{"compound": "N on O's site in amorphous InGaZnO4", "system": "at an O site originally bonded to Ga at 1.88 Å, Ga at 1.96 Å, Zn at 2.08 Å, In at 2.28 Å, Fermi level at the conduction band minimum, against ½N2 and ½O2", "method": "HSE06 (relaxed in HSE06)", "remark": "a learned potential made the glass; not checked against measurements, and a related check on crystals missed; one site in one model", "formation energy (charge +1) [eV]": 5.25, "formation energy (charge 0) [eV]": 4.86, "formation energy (charge -1) [eV]": 3.72}
{"compound": "a-InZnO (In:Zn = 1:2)", "system": "Zn atom (bonded to 4 O; 2.55 Å from the defect) at interstitial H (charge +1; as a hydroxyl; nearest metals Zn at 2.4 Å, Zn at 2.6 Å, Zn at 2.6 Å, In at 2.7 Å and In at 2.8 Å)", "method": "HSE06 on r2SCAN geometries", "remark": "such values missed their lab check; a learned potential made the glass", "quadrupole coupling C_Q of ⁶⁷Zn [MHz]": 15.3}
{"compound": "adlayer of Cp on Si-terminated MnP-type RhSi(011) (axes b < a < c)", "system": "1.58 nm² surface supercell", "method": "optB88-vdW//rev-vdW-DF2", "remark": "not checked against measurements", "mean formation energy per adsorbate (5.1 per nm², against CH4(g) and H2(g)) [eV]": 5.42}
{"compound": "MeOH adsorbed on 4H-SiC(0001), with one H on each top Si atom", "system": "associative (non-dissociative) adsorption at 1.02 nm⁻²", "method": "RPBE-D3//r2SCAN+rVV10", "remark": "not checked against measurements", "adsorption energy (negative if bound) [eV]": -0.19}
{"compound": "gaseous Pt(CO)3⁻", "system": "doublet, anion of: tricarbonylplatinum", "method": "ωB97X-D3(BJ)", "Pt-C distance (center to ligand) [Å]": 1.907, "C-Pt-C angle [degrees]": 120}
{"compound": "diamond cubic Si", "system": "substitutional Au atom paired with a F interstitial, net spin moment: 0 μB for charge +2, 1 μB for charge +1", "method": "DD-r2SCAN", "remark": "it has rearranged away from the named sites; such values missed their lab check", "relaxation energy (charge +2, from the geometry of charge +1) [eV]": 0.10, "Huang Rhys factor (charge +2, from the geometry of charge +1)": 8.0, "effective phonon energy (charge +2, along the +2/+1 configuration coordinate) [meV]": 13, "relaxation energy (charge +1, from the geometry of charge +2) [eV]": 0.09, "Huang Rhys factor (charge +1, from the geometry of charge +2)": 8.0, "effective phonon energy (charge +1, along the +2/+1 configuration coordinate) [meV]": 12}
{"compound": "gas-phase formation of ZnHCl and SiHCl3 from ZnCl2 and SiH2Cl2 via ligand exchange", "method": "ωB97X-D3(BJ)", "activation entropy at 298 K and 1 bar (from separated reactants, singlet path) [J/(mol K)]": -150.6, "zero-point contribution to the activation enthalpy (from separated reactants, singlet path) [kJ/mol]": 3.7}
{"compound": "clean Cu(111)", "system": "band of the bend of CH bonded to two C (mixed with the bend of CH bonded to two C and Cu; the 7th highest in wavenumber of 8 such; one mode per cell) at the reacting site after the step aniline → NHPh* + H* (aniline dissociates at a bond to H), 0.9 nm² supercell", "method": "rev-vdW-DF2", "remark": "not checked against measurements; the product may have lower forms", "infrared intensity (per cell, field normal to the surface) [km/mol]": 0.4}